{"formula": "(0001) face of wurtzite-structure ZnO after hydroxylation, carrying 5.6 OH bridges per nm²", "case": "surface Zn atom (bonded to 4 O; 1.2 Å below the adsorbate-free surface's top heavy atom; one of 2 alike) beside the adsorbed product of the step O-H* + In(acac)3 → O-In(acac)2* + Hacac, coverage 0.92 × 10¹⁴ cm⁻²", "xc": "HSE06 ΔSCF on r2SCAN+rVV10 geometries", "remark": "its lab check passed, but had no case like this; the slab has an unscreened polarization field; the slab's own field lowers the top's lines by roughly 0.2 eV against the substrate's; the product may have lower forms", "core-level Zn 2p3/2 binding-energy shift (relative to the substrate's own line) [eV]": 0.38}